Calculated properties

Calculations on InGaAl2P2Sb2 in P2 with PET-MAD-S 1.6 (machine-learned potential) yield a vL (polycrystal) of 4.822 km/s, a polycrystalline transverse sound velocity of 2.682 km/s and a Debye temperature from elastic wave velocities of 300.7 K. Calculations on Al3P2As in Imm2 with DFT (r2SCAN) yield a vL (polycrystal) of 7.332 km/s, a polycrystalline transverse sound velocity of 4.192 km/s and a Debye temperature from elastic wave velocities of 500.8 K. Calculations on Ga5P4As in Imm2 with DFT (PBEsol) yield a vL (polycrystal) of 5.819 km/s, a polycrystalline transverse sound velocity of 3.402 km/s and a Debye temperature from elastic wave velocities of 410.0 K. With DFT (PBEsol), we obtain for Li2Ga2SeS3 in C2 a vL (polycrystal) of 4.647 km/s, a polycrystalline transverse sound velocity of 2.479 km/s and a Debye temperature from elastic wave velocities of 301.4 K. Calculations on Rh4As4Se3S in R3 with DFT (PBEsol) yield a vL (polycrystal) of 5.887 km/s, a polycrystalline transverse sound velocity of 3.384 km/s and a Debye temperature from elastic wave velocities of 435.5 K. Calculations on Na2CdPb in F-43m with PET-OMAD-S (machine-learned potential) yield a vL (polycrystal) of 2.552 km/s, a polycrystalline transverse sound velocity of 1.315 km/s and a Debye temperature from elastic wave velocities of 150.4 K. Calculations on TiAuAl in Immm with DFT (PBEsol) yield a vL (polycrystal) of 4.872 km/s, a polycrystalline transverse sound velocity of 2.527 km/s and a Debye temperature from elastic wave velocities of 334.8 K. With DFT (PBEsol), we obtain for Hf2ZrSeS5 in Cm a vL (polycrystal) of 4.006 km/s, a polycrystalline transverse sound velocity of 2.393 km/s and a Debye temperature from elastic wave velocities of 279.7 K.